DFT (PBE) gives HfTa2Nb2C5 (R-3m, rhombohedral) (-4.5% biaxial strain in (0001), no Poisson relaxation) a mean NN distance of 2.180 Å, a smallest first-neighbour distance of hafnium of 2.225 Å and a first-shell Hf bond distance (max.) of 2.225 Å.
DFT (PBEsol) gives CrFePtNi (Pmm2, orthorhombic) (+1.5% (100) biaxial strain) a magnetization M of 0.00 μB per atom.
DFT (PBEsol) gives LuCuAsI (P3m1, trigonal) (in the LuCuPI lattice) a mean NN distance of 2.459 Å and a mean radius of the first coordination shell around the arsenic site of 2.273 Å.
revPBE predicts that Ti3AlC (Pm-3m, cubic) has a ΔHf of -0.64 eV atom⁻¹.
GFN1-xTB (tight binding) predicts that ordered In0.4Ga0.2Al0.4P (R3m, rhombohedral) (+1% (10-10) biaxial strain) has a mean atomic volume of 23.7 Å3/atom.
DFT (PBEsol) gives Fe2PtNi (R-3m, rhombohedral) a mean atomic volume of 12.3 Å3/atom.
DFT (PBE) predicts that Sr3TiRu2O9 (Cmmm, orthorhombic) (+2.25% strain applied along the [100] axis) has a lattice parameter along the a axis of 5.711 Å, a b lattice parameter of 16.64 Å, a lattice constant c of 3.942 Å, a crystal density of 5.825 g/cm³, a mean NN distance of 2.131 Å and a smallest first-neighbour distance of ruthenium of 1.971 Å.
LAK gives BaCdC2O6 (R-3m, rhombohedral) a ΔHf of -2.04 eV atom⁻¹.
DFT (PBE) predicts that Mg3Cu3As4 (P-43m, cubic) (+3% biaxial strain in (001), no Poisson relaxation) has a mean density of states in a window of roughly ±0.2 eV centred on EF of 0.534 states/eV per atom, an elastic strain energy of 14.09 meV atom⁻¹ and an average of the two in-plane principal stresses (tension taken as positive) of 3.579 GPa.
PBE+D3(BJ) predicts that gamma-indium sulphide (remark: doubtful) has an average electronic part of the relative permittivity of 7.972 and a long-wavelength index of refraction (isotropic average) of 2.823. Experimentally, In2S3 (β, I41/amd) has an electronic permittivity of 6.5 (300 K, n-type). Experimentally, In2S3 (γ, P-3m1) has a refractive index of 3.06 (300 K, As-doped).
DFT-LDA predicts that TiSi2C3 (P3m1) (remark: doubtful: it includes the strain energy of another functional's geometry) has a ΔHf of -0.17 eV atom⁻¹.
LAK gives TiCoCuAl (Pmmm, orthorhombic) (remark: doubtful: it includes the strain energy of another functional's geometry) a ΔHf of -0.19 eV atom⁻¹.
DFT (PBE) predicts that WFeCo2P2 (Pmc21, orthorhombic) (-3% (001) biaxial strain) has a mean density of states in a window of roughly ±0.4 eV centred on EF of 0.704 states/eV per atom, a spin polarization near the Fermi level of -11.00 %, a largest on-site spin moment of 1.974 μB and an average of the two in-plane principal stresses (tension taken as positive) of -12.08 GPa.
WC predicts that TiSiC2 (P3m1, trigonal) (-3% strain applied along the [0001] axis) has a calculated minimum vertical band gap of 1.347 eV.
GW (G0W0 from PBE) predicts that wurtzite AlAs (P63mc) has a calculated minimum vertical band gap of 2.689 eV. In the lab, AlAs (F-43m) shows a smallest direct gap of 3.0 eV (300 K).
AM05 gives iron monotelluride (P63/mmc, hexagonal) (in the MnTe lattice) a magnetization M of 0.00 μB per atom.
PET-MAD-S 1.6+D3(BJ) (machine-learned potential) gives ordered WSe1.5Te0.5 (Imm2, orthorhombic) a lowest optical-branch frequency at the BZ center (negative for an imaginary mode) of 16.66 1/cm.
DFT (PBE) predicts that ordered Tl3Ta0.5Nb0.5O4 (Amm2, orthorhombic) has a harmonic mean of the directional hole effective masses of 0.605 m_0.
PBE+U predicts that AgCdCrF6 (P-31c, trigonal) has a lattice parameter along the a axis of 5.705 Å and a lattice constant c of 9.278 Å.
DFT (PBEsol) predicts that InNaO (P4/mmm) (+1% biaxial strain in the (001) plane) has an ε⊥ (normal to the (001) plane) of -0.182 %.
PET-MAD-S 1.6 (machine-learned potential) predicts that ordered InP0.8As0.2 (Imm2, orthorhombic) has a Hill-averaged shear modulus GH of 28.57 GPa and a modulus of elasticity (Hill average) of 74.40 GPa.
PBE+U predicts that AlTaO4 (Cm) (on the lattice of VTaO4) (remark: doubtful) has a harmonic mean of the directional hole effective masses of 1.226 m_0.
DFT (PBE) predicts that Ga4N3P (P3m1) has a mean density of states in a window of roughly ±0.2 eV centred on EF of 0.055 states/eV per atom.
MACE-MPA-0 (machine-learned potential) predicts that Bi4PO4Cl (C2/m) (-1% biaxial strain in the (001) plane) has an elastic strain energy of 1.292 meV atom⁻¹ and an average of the two in-plane principal stresses (tension taken as positive) of -1.043 GPa.
PW91 gives ordered Ta0.5Nb0.5N (Imm2, orthorhombic) a ΔHf of -1.38 eV atom⁻¹.
r2SCAN meta-GGA predicts that Mg2BiVO6 (Cmcm, orthorhombic) has a largest on-site spin moment of 0.000 μB.
DFT (PBEsol) predicts that Ag2Li2OI2 (I4/mmm, tetragonal) has an average electron effective mass of 0.23 m_0.
DFT (PBEsol) predicts that tetragonal zirconium oxysulfide (+1% strain applied along the [110] axis) (remark: doubtful) has a static dielectric constant ε0 of 21.7.
GFN1-xTB (tight binding) gives Ti4VCN4 (Immm, orthorhombic) (-1% (001) biaxial strain) an elastic strain energy of 2.234 meV atom⁻¹ and an average of the two in-plane principal stresses (tension taken as positive) of -4.489 GPa.
MACE-MPA-0 (machine-learned potential) predicts that MgAgAs-type ScAuSn has a Hill-averaged shear modulus GH of 34.67 GPa, a modulus of elasticity (Hill average) of 91.22 GPa, a C11 of 121.3 GPa, a C12 of 62.84 GPa, a C44 of 38.85 GPa and a VRH Poisson's ratio of 0.315.
DFT (PBEsol) predicts that Sr2ZrRuO6 (Amm2) (at 2 GPa) has a magnetization M of 0.08 μB per atom.
DFT (PBEsol) gives Fe2CoPd2 (I4mm, tetragonal) a mean atomic volume of 12.6 Å3/atom.